{"compound": "Ba₂AcNbO₆", "space_group": "#225", "method": "PBEsol, harmonic", "lowest Γ-point optical phonon frequency (PBEsol, negative if imaginary) [cm^-1]": -171, "PBEsol maximum zone-center phonon frequency without the nonanalytic term [cm^-1]": 800, "lowest cell-doubling zone-boundary phonon frequency from PBEsol (imaginary frequencies given as negative) [cm^-1]": -156, "most negative phonon frequency (PBEsol, 0 if no imaginary modes) [cm^-1]": -171, "maximum lattice vibrational frequency at the PBEsol level [cm^-1]": 800, "ω_tilt of the octahedra (PBEsol, negative if imaginary) [cm^-1]": -171}
{"compound": "Li2CrO4", "space_group": "I-42d", "method": "PBEsol, harmonic", "lowest Γ-point optical phonon frequency (PBEsol, negative if imaginary) [cm^-1]": 108, "PBEsol maximum zone-center phonon frequency without the nonanalytic term [cm^-1]": 931, "lowest cell-doubling zone-boundary phonon frequency from PBEsol (imaginary frequencies given as negative) [cm^-1]": 61, "most negative phonon frequency (PBEsol, 0 if no imaginary modes) [cm^-1]": 0, "maximum lattice vibrational frequency at the PBEsol level [cm^-1]": 981, "centroid of the PBEsol phonon density of states [cm^-1]": 414}
{"compound": "Li₈Cu₂O₅", "space_group": "#87", "method": "PBEsol, harmonic", "lowest Γ-point optical phonon frequency (PBEsol, negative if imaginary) [cm^-1]": 154, "PBEsol maximum zone-center phonon frequency without the nonanalytic term [cm^-1]": 629, "lowest cell-doubling zone-boundary phonon frequency from PBEsol (imaginary frequencies given as negative) [cm^-1]": 91, "most negative phonon frequency (PBEsol, 0 if no imaginary modes) [cm^-1]": 0, "maximum lattice vibrational frequency at the PBEsol level [cm^-1]": 710, "centroid of the PBEsol phonon density of states [cm^-1]": 372}
{"compound": "ordered Ba₀.₅Sr₀.₅HfO₃", "space_group": "#44", "method": "PBEsol, harmonic", "lowest Γ-point optical phonon frequency (PBEsol, negative if imaginary) [cm^-1]": 14, "PBEsol maximum zone-center phonon frequency without the nonanalytic term [cm^-1]": 804, "lowest cell-doubling zone-boundary phonon frequency from PBEsol (imaginary frequencies given as negative) [cm^-1]": -29, "most negative phonon frequency (PBEsol, 0 if no imaginary modes) [cm^-1]": -29, "maximum lattice vibrational frequency at the PBEsol level [cm^-1]": 805}
{"compound": "LaPd₂As₂", "space_group": "#129", "system": "element: La", "method": "PBEsol, harmonic", "lowest Γ-point optical phonon frequency (PBEsol, negative if imaginary) [cm^-1]": 32, "PBEsol maximum zone-center phonon frequency without the nonanalytic term [cm^-1]": 241, "lowest cell-doubling zone-boundary phonon frequency from PBEsol (imaginary frequencies given as negative) [cm^-1]": 27, "most negative phonon frequency (PBEsol, 0 if no imaginary modes) [cm^-1]": 0, "maximum lattice vibrational frequency at the PBEsol level [cm^-1]": 241, "centroid of the PBEsol phonon density of states [cm^-1]": 134}
{"compound": "RbSCN", "space_group": "R3m", "method": "PBEsol, harmonic", "lowest Γ-point optical phonon frequency (PBEsol, negative if imaginary) [cm^-1]": 54, "PBEsol maximum zone-center phonon frequency without the nonanalytic term [cm^-1]": 2049, "lowest cell-doubling zone-boundary phonon frequency from PBEsol (imaginary frequencies given as negative) [cm^-1]": -60, "most negative phonon frequency (PBEsol, 0 if no imaginary modes) [cm^-1]": -60, "maximum lattice vibrational frequency at the PBEsol level [cm^-1]": 2086}
{"compound": "LaO(OH)", "space_group": "#4", "method": "PBEsol, harmonic", "lowest Γ-point optical phonon frequency (PBEsol, negative if imaginary) [cm^-1]": 122, "PBEsol maximum zone-center phonon frequency without the nonanalytic term [cm^-1]": 3294, "lowest cell-doubling zone-boundary phonon frequency from PBEsol (imaginary frequencies given as negative) [cm^-1]": 46, "most negative phonon frequency (PBEsol, 0 if no imaginary modes) [cm^-1]": 0, "maximum lattice vibrational frequency at the PBEsol level [cm^-1]": 3320, "centroid of the PBEsol phonon density of states [cm^-1]": 604}
{"compound": "Pb₂Th₅O₁₂", "space_group": "#12", "method": "PBEsol, harmonic", "lowest Γ-point optical phonon frequency (PBEsol, negative if imaginary) [cm^-1]": 48, "PBEsol maximum zone-center phonon frequency without the nonanalytic term [cm^-1]": 590, "lowest cell-doubling zone-boundary phonon frequency from PBEsol (imaginary frequencies given as negative) [cm^-1]": 21, "most negative phonon frequency (PBEsol, 0 if no imaginary modes) [cm^-1]": 0, "maximum lattice vibrational frequency at the PBEsol level [cm^-1]": 591, "centroid of the PBEsol phonon density of states [cm^-1]": 281}